| Crystal | Space group | Theory | Result |
|---|---|---|---|
| C6H12CaO12S2 | P-1, triclinic | r2SCAN+rVV10 | NN H–O separation 0.97 Å; NN H–C separation 1.08 Å; NN C–O separation 1.34 Å; smallest carbon–carbon separation d_min 1.38 Å; NN O–S separation 1.46 Å; NN Ca–O separation 2.29 Å |
| SrCoSn3 | I4mm, tetragonal | r²SCAN | NN Co–Sn separation 2.44 Å; NN Sr–Sn separation 3.39 Å |
| LiCa2PuTe4 | P2/m, monoclinic | r2SCAN+rVV10 | NN Li–Te separation 3.06 Å; NN Pu–Te separation 3.10 Å; NN Ca–Te separation 3.13 Å |
| C11H11BrN2O2 | P21, monoclinic | r2SCAN+rVV10 | NN H–N separation 1.01 Å; NN C–H separation 1.08 Å; NN O–N separation 1.23 Å; NN C–N separation 1.36 Å; smallest carbon–carbon separation d_min 1.37 Å; NN C–Br separation 1.99 Å |
| Sr2Pb2EuCu3O8 | P4/mmm, tetragonal | r2SCAN+U | NN Cu–O separation 1.86 Å; NN Pb–O separation 2.15 Å; NN Eu–O separation 2.43 Å; NN Sr–O separation 2.57 Å |
| MgV4O10 | P-1, triclinic | r2SCAN+U | NN V–O separation 1.62 Å; NN Mg–O separation 2.06 Å |
| AgBiCo2F8 | Cmmm, orthorhombic | r2SCAN+U | NN Co–F separation 2.01 Å; NN Bi–F separation 2.27 Å; NN Ag–F separation 2.34 Å |
| CoIF2 | C2/m, monoclinic | r2SCAN+U+rVV10 | NN Co–F separation 2.02 Å; smallest iodine–iodine separation d_min 3.20 Å |
| C16H6O8Zn2 | C2/c, monoclinic | r2SCAN+rVV10 | NN H–C separation 1.08 Å; NN C–O separation 1.26 Å; smallest carbon–carbon separation d_min 1.38 Å; NN Zn–O separation 1.90 Å |
| FrSc5S8 | C2/m | r²SCAN | NN Sc–S separation 2.49 Å; NN Fr–S separation 3.63 Å |
| Pt2B | P21/c, monoclinic | r²SCAN | NN Pt–B separation 2.17 Å |
| FeCo6Ni | Amm2, orthorhombic | r²SCAN | smallest cobalt–cobalt separation d_min 2.42 Å; NN Co–Ni separation 2.45 Å; NN Fe–Co separation 2.45 Å |
| Mg2FeIr5Si2 | P4/mbm, tetragonal | r²SCAN | NN Ir–Si separation 2.35 Å; NN Fe–Ir separation 2.61 Å; NN Mg–Si separation 2.65 Å |
| ZrCo2Zn | Fm-3m, cubic | r²SCAN | NN Co–Zn separation 2.62 Å; NN Zr–Co separation 2.62 Å |
| LiSrInAs2 | C2/m, monoclinic | r2SCAN+rVV10 | NN Li–As separation 2.54 Å; NN In–As separation 2.60 Å; NN Sr–As separation 3.08 Å |
| HfMnRh2 | P4/mmm, tetragonal | r²SCAN | NN Hf–Rh separation 2.73 Å; NN Mn–Rh separation 2.73 Å |
| Ge2S3I2 | P-3 | r2SCAN+rVV10 | NN Ge–S separation 2.22 Å; NN Ge–I separation 2.50 Å |
| Sr8Ag2Ga | Cm, monoclinic | r²SCAN | NN Sr–Ag separation 3.21 Å; NN Sr–Ga separation 3.28 Å |
| Sr2Ag3InSn4 | P-4m2, tetragonal | r²SCAN | NN Ag–Sn separation 2.70 Å; NN In–Sn separation 2.90 Å; NN Sr–Ag separation 3.51 Å |
| La3PTe2 | C2/c, monoclinic | r2SCAN+rVV10 | NN La–P separation 2.98 Å; NN La–Te separation 3.17 Å |
| Nb2Rh2GaBi | I-42d, tetragonal | r²SCAN | NN Nb–Rh separation 2.55 Å; NN Rh–Ga separation 2.60 Å; NN Rh–Bi separation 2.70 Å |
| RbAcCoO4 | P21/m | r2SCAN+U | NN Co–O separation 1.78 Å; NN Ac–O separation 2.52 Å; NN Rb–O separation 3.02 Å |
| Ca3IrZn | P21/c, monoclinic | r²SCAN | NN Ir–Zn separation 2.49 Å; NN Ca–Ir separation 2.84 Å |
| YScZn | P63/mmc, hexagonal | r²SCAN | NN Y–Zn separation 2.87 Å; smallest scandium–scandium separation d_min 3.21 Å |